Calculated properties

When Ba₂SrCu₃F₁₄ [C2/c] is calculated with r2SCAN, the shear modulus is 27.7 GPa, the Young's modulus of elasticity is 73.2 GPa, the Poisson ratio is 0.32, the crystal density is 5.01 g cm⁻³, the bulk modulus B is 67.2 GPa and the universal elastic anisotropy (A_U) is 0.09.
When C₈H₆Br₂O₄ [P2₁/c] is calculated with r2SCAN + SOC, the valence-band spin splitting Δ_v is 0.00 meV, the valence-band linear Rashba/Dresselhaus spin-splitting coefficient is 0.00 eV Å, the conduction band spin-splitting energy is 0.00 meV and the conduction-band spin-splitting coefficient α is 0.00 eV Å.